Simulation summary

Compound; Space group; Theory; Volume [Å³ per atom]
Ca2RuRhO6; C2/m; SevenNet-0 (machine-learned potential); 11.5
Mg₃Be₃NiO₈; C2/m, #12; SCAN; 8.1